Computed values

Within r2SCAN, Th6PbSnC2 (Fm-3m) is found to have a calculated density of 10.99 g cm⁻³, an E_coh per atom of 6.11 eV/atom and a N(EF) of 0.85 per eV per atom. Within HSE06, Tl2Pb(SeO4)2 (R-3m) is found to have a calculated minimum direct band gap of 5.06 eV. MgFe₄Ge₂ (P4₂/mnm) was studied in PBE, where its calculated density equals 6.76 g cm⁻³, its decomposition energy (negative if stable) equals 89 meV/atom, its E_coh per atom equals 4.14 eV/atom and its N(EF) equals 1.09 per eV per atom. LuOF (P21/c) was studied in r2SCAN+rVV10, where its ΔEf equals -4.20 eV/atom. Within r2SCAN+U, Cs₂ZnNiO₄ (I4̄) is found to have a V/N of 18.0 Å³ per atom. Zr₆Ir₁₆Si₇ (Fm3̄m) was studied in r2SCAN, where its V/N equals 15.1 Å³ per atom. Within r2SCAN, LiMnO2 (C2/c) is found to have a calculated density of 4.27 g cm⁻³, a decomposition energy (negative if stable) of 35 meV/atom and an E_coh per atom of 4.78 eV/atom. When LiMnO2 (orthorhombic, Pmmn) is measured, the density is 4.2 g/cm³. Within r2SCAN, of the electrons alone, at long wavelengths, Hg₂As₃Cl (C2/c) is found to have a refractive index (RI) of 3.301 and an optical birefringence of 0.370. KYMn₂O₆ (Pmc2₁) was studied in r2SCAN, where its net spin moment equals 0.00 μB/atom. Within r2SCAN, Li₂O₃(O₂) (Cm) (remark: the magnetic order is undecided) is found to have a net spin moment of 0.29 μB/atom. PbZnF₆ (R3̄) was studied in AFQMC on cohesion (with the RPA's size correction), where its auxiliary-field QMC cohesive energy E_coh equals 3.52 eV/atom and its fraction of the cohesive energy due to electron correlation equals 37 %. Within r2SCAN+rVV10, SrGa₃Te₄ (P3̄m1) is found to have a calculated density of 4.91 g cm⁻³ and an E_coh per atom of 3.38 eV/atom. W₂TcBe₃ (P6₃/mmc) was studied in r2SCAN, where its calculated density equals 11.58 g cm⁻³, its decomposition energy (negative if stable) equals 228 meV/atom, its E_coh per atom equals 5.66 eV/atom and its N(EF) equals 0.42 per eV per atom. AgTaS₃ (Cmcm) was studied in r2SCAN, where its ΔEf equals -0.80 eV/atom. KCu2IBr2 (P-4m2) was studied in HSE06, where its calculated minimum direct band gap equals 2.72 eV. Mg(IO3)2 (P21) was studied in PBE, where its net spin moment equals 0.00 μB/atom.